When Nb3WO8 (C2/m, monoclinic) is calculated with GGA-PBEsol, the electronic density of states near the Fermi level (within about 0.4 eV) is 0.445 states/eV per atom.

We ran LDA on the neutral point defect Ir_Zn in CaHfIrZn (F-43m, cubic) (32-atom supercell, referenced to the pure elements) (remark: doubtful: it includes the strain energy of another functional's geometry) and found that its defect formation enthalpy ΔH_f is -1.07 eV.